Computed values

Formula & Case & Theory & Workfunction [eV] \\
\hline
MoReS4 & sheet, +1.5% biaxial strain in its plane & DFT-PBEsol & 4.5 \\